r2SCAN meta-GGA run on InAuPdSn (P3m1), (11-20) surface, 8.4 Å film finished: work function Φ = 4.40 eV